cubic WO₃ by PBEsol => computed largest energy gap near the Fermi level 0.523 eV, computed E_LUMO − E_HOMO 0.523 eV; vs experimental value: WO3 (P21/c): band gap 2.7 eV (n-type)
Li2CuMoWO8 [P1], neutral Cu-on-Li antisite (site 2 of 2), 26-atom cell by HSE03 (remark: doubtful) => computed largest energy gap near the Fermi level 2.260 eV
ordered Hf₀.₇₅Zr₀.₂₅O₂ [No. 121], hafnium-site silicon (site 1 of 2), 1 out of 6 by HSE06@PBE => computed largest energy gap near the Fermi level 6.107 eV, computed E_LUMO − E_HOMO 6.107 eV
SrSO₃ [No. 11], neutral lithium interstitial, 30-atom supercell by PBEsol => computed largest energy gap near the Fermi level 4.158 eV, computed E_LUMO − E_HOMO 0.000 eV
ordered Na₀.₅Li₀.₅NbO₃ [No. 146], oxygen-site nitrogen (3-fold site), 1 out of 24 by PBEsol => computed largest energy gap near the Fermi level 1.827 eV, computed E_LUMO − E_HOMO 0.320 eV
Zn₂SiO₄ [No. 122], neutral missing zinc atom, 28-atom supercell by HSE03 => computed largest energy gap near the Fermi level 3.977 eV, computed E_LUMO − E_HOMO 0.055 eV, total magnetic moment per cell 2 Bohr magnetons, maximum local spin moment 0.279 Bohr magnetons; vs experimental value: undoped Zn2SiO4 (willemite, R-3): band gap 5.4 eV
ordered YTa₀.₅Nb₀.₅O₄ [No. 5], yttrium-site aluminum (site 1 of 2), 1 out of 4 by PBE0@PBE => computed largest energy gap near the Fermi level 6.145 eV, computed E_LUMO − E_HOMO 6.145 eV
MgZrTiO₅ [No. 38] by r2SCAN => computed largest energy gap near the Fermi level 3.463 eV, computed E_LUMO − E_HOMO 3.463 eV
Be₃CS [No. 156], -1.2% biaxial strain in the (0001) plane, indexed on the ordered cell by PBE0@PBE => computed largest energy gap near the Fermi level 2.874 eV, computed E_LUMO − E_HOMO 2.874 eV
SnSi4C5 [P3m1] by PBE => computed largest energy gap near the Fermi level 0.630 eV, computed E_LUMO − E_HOMO 0.630 eV
wurtzite MgO [P63mc], neutral Mg vacancy, 36-atom cell by HSE06 => computed largest energy gap near the Fermi level 3.618 eV, computed E_LUMO − E_HOMO 0.016 eV, total magnetic moment per cell 2 Bohr magnetons, maximum local spin moment 0.396 Bohr magnetons; vs experimental value: undoped MgO (rock-salt, Fm-3m): band gap 8.0 eV (approximate value)
BN, isolated sheet by LDA => computed largest energy gap near the Fermi level 4.549 eV, computed E_LUMO − E_HOMO 4.549 eV
In2GaAlO6 [P-6m2], Si substituting for Al, 1 in 4 by WC => computed largest energy gap near the Fermi level 1.632 eV, computed E_LUMO − E_HOMO 0.000 eV
4H-ZnS, zinc-site indium (site 1 of 2), with 6.25% indium by HSE06 => computed largest energy gap near the Fermi level 2.460 eV, computed E_LUMO − E_HOMO 0.000 eV; vs experimental value: undoped ZnS (4H, P63mc): band gap 3.85 eV
ordered In₀.₅Al₀.₅P₀.₅As₀.₅ [No. 156], aluminum-site silicon (site 1 of 3), 1 out of 9 by PBE+D3 => computed largest energy gap near the Fermi level 0.295 eV, computed E_LUMO − E_HOMO 0.000 eV
24R-SiC [No. 160], silicon-site aluminum (site 3 of 8), with 12.5% aluminum by MS2 => computed largest energy gap near the Fermi level 0.968 eV, computed E_LUMO − E_HOMO 0.000 eV; vs experimental value: undoped SiC (24R, R3m): band gap 2.73 eV (8 K, exciton energy gap)
Ta₂O₅ [No. 65], oxygen-site nitrogen (site 1 of 3), with 5% nitrogen by PBEsol => computed largest energy gap near the Fermi level 1.090 eV, computed E_LUMO − E_HOMO 0.587 eV; vs experimental value: undoped Ta2O5 (phase not stated): band gap 3.9 eV
ordered Ga₀.₂₅Sc₀.₇₅N [No. 25], gallium-site cadmium, 1 out of 4 by LDA => computed largest energy gap near the Fermi level 1.185 eV, computed E_LUMO − E_HOMO 0.000 eV
ordered Zr₀.₂₅Ti₀.₇₅O₂ [No. 6], neutral native oxygen interstitial, 24-atom supercell by PBE+U => computed largest energy gap near the Fermi level 3.072 eV, computed E_LUMO − E_HOMO 3.072 eV
Zn6SeTe5 [P3m1], neutral Te vacancy (site 4 of 5), 36-atom cell by PBE => computed largest energy gap near the Fermi level 0.937 eV, computed E_LUMO − E_HOMO 0.937 eV
wollastonite (CaSiO₃) [No. 2], neutral missing oxygen atom (site 1 of 9), 30-atom supercell by PBEsol => computed largest energy gap near the Fermi level 4.279 eV, computed E_LUMO − E_HOMO 4.279 eV
Al₆P₅As [No. 25] by HSE06 => computed largest energy gap near the Fermi level 2.098 eV, computed E_LUMO − E_HOMO 2.098 eV
ordered Hf₀.₂₅Ti₀.₇₅O₂ [No. 6], neutral missing oxygen atom (site 6 of 8), 24-atom supercell by WC => computed largest energy gap near the Fermi level 2.594 eV, computed E_LUMO − E_HOMO 0.190 eV
Pb₃ZrTi₂O₉ [No. 35] by mBJ => computed largest energy gap near the Fermi level 2.930 eV, computed E_LUMO − E_HOMO 2.930 eV